Computed values

low-density amorphous InGaZnO4 (5.24 g/cm³), O atom (bonded to 1 In, 1 Ga and 1 Zn at 1.84 to 2.08 Å) (the lower in coupling of 2 such), defect-free, quenched sample 5
functional: LAK on r²SCAN geometries
remark: such values missed their lab check; a learned potential made the glass; the sign means little, as η is near 1
NQCC C_Q for ¹⁷O: -4.37 MHz